DFT results

[r2SCAN] alpha-quartz silica (#154), magnesium–hydrogen complex (Mg_Si–H_i), charge -1, C1 symmetry, atom: the defect's H, with 1 O as neighbours: distance H···O (to the nearest acceptor that the O-H faces) = 2.01 Å, distance O···O (to the nearest acceptor that the O-H faces) = 2.64 Å, angle O-H···O (to the nearest acceptor that the O-H faces) = 120 degrees
[PBEsol at r2SCAN's lattice] ordered Hf0.5Zr0.5O2 (#7), hydrogen–oxygen complex (H_i–O_i), polar o-phase, alternating Hf/Zr (001) layers, q = -1, 3-coordinate O site, defect point group C1 (remark: further local modes may be missing): distance H···O (to the nearest acceptor that the defect's H faces) = 1.542 Å, bond length O-H (at the defect) = 1.012 Å
[PBEsol at r2SCAN's lattice] monoclinic hafnia, nitrogen–hydrogen complex (N_O–H_i), C1-symmetric defect at the 3-fold O site, q = 0: distance H···O (to the nearest acceptor that the defect's H faces) = 2.106 Å, bond length N-H (at the defect) = 1.039 Å
[PBEsol at r2SCAN's lattice] monoclinic zirconium dioxide, nitrogen–hydrogen complex (N_O–H_i), C1-symmetric defect at the 3-fold O site, q = 0: distance H···O (to the nearest acceptor that the defect's H faces) = 2.117 Å, bond length N-H (at the defect) = 1.040 Å
[HSE06 at r2SCAN's lattice] alpha-Al2O3 (R-3c), N on O's site next to interstitial H, charge 0, C1 symmetry: distance H···O (to the nearest acceptor that the defect's H faces) = 1.862 Å, bond length N-H (at the defect) = 1.020 Å
[r2SCAN] β-gallium(III) oxide, calcium–hydrogen complex (Ca_Ga–H_i), charge 0, at a 6-fold site of Ga, C1 symmetry, atom: the defect's H, with 1 O as neighbours: distance H···O (to the nearest acceptor that the O-H faces) = 1.61 Å, distance O···O (to the nearest acceptor that the O-H faces) = 2.62 Å, angle O-H···O (to the nearest acceptor that the O-H faces) = 177 degrees
[r2SCAN] zircon-type hafnium silicate, nitrogen–hydrogen complex (N_O–H_i), charge +2, C1 symmetry, atom: the defect's H, with 1 N as neighbours: distance H···O (to the nearest acceptor that the N-H faces) = 1.97 Å, distance N···O (to the nearest acceptor that the N-H faces) = 2.77 Å, angle N-H···O (to the nearest acceptor that the N-H faces) = 133 degrees
[r2SCAN] rocksalt magnesium oxide, boron–hydrogen complex (B_Mg–H_i), charge +2, Cs symmetry, atom: the defect's H, with 1 O as neighbours: distance H···O (to the nearest acceptor that the O-H faces) = 2.31 Å, distance O···O (to the nearest acceptor that the O-H faces) = 3.02 Å, angle O-H···O (to the nearest acceptor that the O-H faces) = 130 degrees
[r2SCAN] bixbyite indium(III) oxide, silicon–hydrogen complex (Si_In–H_i), charge +2, C1 symmetry, atom: the defect's H, with 1 O as neighbours: distance H···O (to the nearest acceptor that the O-H faces) = 1.76 Å, distance O···O (to the nearest acceptor that the O-H faces) = 2.53 Å, angle O-H···O (to the nearest acceptor that the O-H faces) = 133 degrees
[PBEsol at r2SCAN's lattice] anatase titanium dioxide (#141), nitrogen–hydrogen complex (N_O–H_i), Cs geometry, charge q = 0: distance H···O (to the nearest acceptor that the defect's H faces) = 2.181 Å, bond length N-H (at the defect) = 1.040 Å